{"formula": "Zr3HfO8", "sg": "R-3m, no. 166", "xc": "HSE06", "calculated direct band gap [eV]": 5.380}